Computed values

a photovoltaic cell's simulation (drift-diffusion from r2SCAN and HSE06, with an input set by hand) gives KMgZnSbTe in Pnma (light: 638, lifetime: 1, gap: HSE06, bands: semilocal, shift: 0.62) (remark: with an input set by hand) a laser power converter efficiency at a wavelength of 638 nm of 3.0 %, an open-circuit photovoltage under laser excitation at 638 nm of 1.07 V, an I_sc per watt of incident laser power at 638 nm of 61 mA/W and a fill factor under 638 nm laser illumination of 46 %.